According to TASK, CrCsSb₂S₇ (space group C2, No. 5) (two-up, one-down spin sequence) has a max. atomic spin moment ms of 2.949 μB.

At the MEAM (force field) level, PdMo (space group Pmma, No. 51) (remark: doubtful: it relaxed to a cell whose proportions differ from the given one's by over 8%) shows a mean atomic volume of 15.0 Å3/atom.

At the DFT (r2SCAN) level, V₂MgS₄ (space group Fd3̄m, No. 227) (uudd state) shows a magnetization M of 0.00 μB per atom.

According to hybrid DFT (HSE06), RhCo3Ni2Ga6 (space group I4/mmm) (+3% biaxial strain in the (110) plane) has a magnetization M of 0.36 μB per atom.